First-principles data

- loss of one H atom from adsorbed CH₃CH₂CHC to the Ru(0001) surface, leaving CH₃CHCHC* and H*: rev-vdW-DF2 C-H distance in the transition state (breaking bond) 1.65 Å, magnitude of the transition state's imaginary frequency (rigid slab) 904 cm-1, net Bader charge on the adsorbate in the transition state -0.61 e, zero-point correction to the forward barrier -0.16 eV
- NiSi in Pnma, #62, migration of the sulfur interstitial, in its equilibrium configuration S kicks out a host Ni atom and occupies its site: r2SCAN+rVV10 on rescaled r2SCAN geometries (remark: not checked against measurements; the small cell strains the saddle, raising its energy; an unconverged hop may be higher; a lower path may have been missed) migration barrier for diffusion along [010] (without zero-point energy) 1.46 eV, migration barrier for diffusion along [010] (with zero-point energy from r2SCAN) 1.44 eV